DFT results

We ran PBEsol on Sr2Ca2Sn3PbTe8 (C2/m) and found that its ΔEf is -0.9 eV/atom.
We ran r2SCAN on Y3ScGe8 (C222) and found that its ΔEf is -0.5 eV/atom.
We ran r2SCAN on V3Ta2TiC3 (#156) and found that its ΔEf is -0.6 eV/atom.
When Zn3Ca2Ge (#26) is calculated with LDA (remark: doubtful: it includes the strain energy of another functional's geometry), the ΔEf is -0.4 eV/atom.
When WTa (#2) is calculated with r²SCAN+rVV10, the ΔEf is -0.1 eV/atom.
We ran PET-MAD-S 1.6 (machine-learned potential) on Nb4Ta3N7 (#38) and found that its ΔEf is -1.4 eV/atom.
We ran HSE06 on Bi2PtRuTi2 (#122) and found that its ΔEf is -0.6 eV/atom.
We ran r2SCAN on YCuP (P-6m2) and found that its ΔEf is -1.2 eV/atom.
When Hf2Zr3Se7Te3 (Cm) is calculated with PET-OMat-S (machine-learned potential) (remark: doubtful: it includes the strain energy of another functional's geometry), the ΔEf is -1.2 eV/atom.
When ZnHg2BeSeTe3 (#6) is calculated with PBEsol, the ΔEf is -0.3 eV/atom.
We ran HSE06 on IrSr2BaO6 (#12) and found that its ΔEf is -2.0 eV/atom.
When Cu2Ag3Co3 (#160) is calculated with r2SCAN, the ΔEf is 0.2 eV/atom.
When CdZn2S2Se (#36) is calculated with HSE06, the ΔEf is -0.9 eV/atom.
When Hg2MgO3 (#1) is calculated with r²SCAN+D3(BJ), the ΔEf is -1.2 eV/atom.
When Cu3AgAl4O8 (R-3m) is calculated with PBEsol, the ΔEf is -2.1 eV/atom.
When ZrMgLiNaSe4 (#10) is calculated with WC (remark: doubtful: it includes the strain energy of another functional's geometry), the ΔEf is -1.3 eV/atom.